rev-vdW-DF2 with spin-orbit coupling predicts that untwisted double-layer WSe2 with staggered AbA BcB stacking order (at +2% biaxial strain, sites lettered from the bottom, anions in capitals) (remark: not checked against measurements) has a Γ-point valence band edge referenced to the upper vacuum level of -5.104 eV, a layer-resolved VBM weight (layer 1, numbered bottom to top) of 46 %, a layer-resolved VBM weight (layer 2, numbered bottom to top) of 54 %, a conduction band minimum at K relative to the top vacuum level of -4.128 eV, a layer 1 contribution to the CBM (layers counted from the bottom) of 100 % and a layer 2 contribution to the CBM (layers counted from the bottom) of 0.00 %.

rev-vdW-DF2 with spin-orbit coupling gives the SnS2 (top)/ZrS2 (bottom) bilayer with antiparallel alignment and AbC AcB stacking (sites lettered from the bottom, anions in capitals, strained to a common lattice) (remark: not checked against measurements) a Γ-point valence band edge referenced to the upper vacuum level of -6.554 eV, a layer-resolved VBM weight (layer 1, numbered bottom to top) of 99 %, a layer-resolved VBM weight (layer 2, numbered bottom to top) of 1 %, an energy of the conduction band bottom at M with the top-side vacuum level set to zero of -5.459 eV, a layer 1 contribution to the CBM (layers counted from the bottom) of 59 % and a layer 2 contribution to the CBM (layers counted from the bottom) of 41 %.

optB86b-vdW gives 2L PtS2 with antiparallel AbC-AcB stacking order (under a vertical pressure of 2 GPa, sites lettered from the bottom, anions in capitals) (remark: not checked against measurements) a VBM relative to the vacuum level above of -5.790 eV and a vacuum-aligned CBM (top-side vacuum reference) of -4.850 eV.

r2SCAN+rVV10 gives the MoSe2/In2S3 heterobilayer with polar α-In2Se3-type In2S3 (2×2 on √3×√3 cells, rotated by 30°, the polar layer strained to fit, the polar layer's dipole away from MoSe2, which lies on its sixfold side) (remark: not checked against measurements; rough, as the gap is nearly or fully closed) a valence band maximum relative to the vacuum above (at K in the supercell's folded zone) of -5.583 eV, a layer-resolved VBM weight (layer 1, numbered bottom to top) of 0.00 %, a layer-resolved VBM weight (layer 2, numbered bottom to top) of 100 %, an E_CBM − E_vac (top-side vacuum, Γ of the supercell BZ) of -5.440 eV, a layer 1 contribution to the CBM (layers counted from the bottom) of 79 % and a layer 2 contribution to the CBM (layers counted from the bottom) of 21 %.

optB86b-vdW predicts that an antiparallel CdBr2/InSe heterobilayer with AbbA BaC stacking (CdBr2 on top) (sites lettered from the bottom, anions in capitals, strained to a common lattice) (remark: not checked against measurements) has a VBM relative to the vacuum level above of -6.075 eV and a vacuum-aligned CBM (top-side vacuum reference) of -4.565 eV.

optB86b-vdW predicts that a monolayer of SnSe2 stacked on an identically oriented HfSe2 monolayer in the AbC BcA arrangement (sites lettered from the bottom, anions in capitals, strained to a common lattice) (remark: not checked against measurements) has a VBM relative to the vacuum level above of -5.836 eV and a vacuum-aligned CBM (top-side vacuum reference) of -5.410 eV.

r2SCAN+rVV10 predicts that a parallel bilayer of MoS2 in AbA BcB stacking (at +2% biaxial strain, sites lettered from the bottom, anions in capitals) (remark: not checked against measurements) has a Γ-point valence band edge referenced to the upper vacuum level of -5.615 eV, a layer-resolved VBM weight (layer 1, numbered bottom to top) of 46 %, a layer-resolved VBM weight (layer 2, numbered bottom to top) of 54 %, a conduction band minimum at K relative to the top vacuum level of -4.772 eV, a layer 1 contribution to the CBM (layers counted from the bottom) of 100 % and a layer 2 contribution to the CBM (layers counted from the bottom) of 0.00 %.

HSE06 on r2SCAN+rVV10 geometries predicts that AbA BcB-stacked Janus bilayer MoSSe (S-Mo-Se/Se-Mo-S) (sites lettered from the bottom, anions in capitals) (remark: not checked against measurements) has a Γ-point valence band edge referenced to the upper vacuum level of -6.311 eV, a layer-resolved VBM weight (layer 1, numbered bottom to top) of 46 %, a layer-resolved VBM weight (layer 2, numbered bottom to top) of 54 %, a conduction band minimum at K relative to the top vacuum level of -4.445 eV, a layer 1 contribution to the CBM (layers counted from the bottom) of 100 % and a layer 2 contribution to the CBM (layers counted from the bottom) of 0.00 %.